We ran M08-SO on trigonal PtZrHfS6 [No. 156] ((0001) biaxial strain, ε∥ = +2.25%, ε⊥ = 0) and found that its computed min. direct gap is 4.198 eV. When rutile germanium oxide (+2% strain applied along the [001] axis) is calculated with GW (G₀W₀@HSE06), the computed min. direct gap is 4.486 eV. Experimentally, unstrained GeO2 (rutile, P42/mnm) has a band gap of 4.68 eV. We ran DFT-HSE06 on trigonal AlGa3As4 [No. 156] and found that its computed min. direct gap is 1.414 eV. In experiments on Ga0.75Al0.25As (alloy, F-43m), the band gap is 1.81 eV (film, 300 K, direct, reflectivity). We ran PBE0 on monoclinic Zn4Cd2MgO7 [No. 8] and found that its computed min. direct gap is 3.159 eV.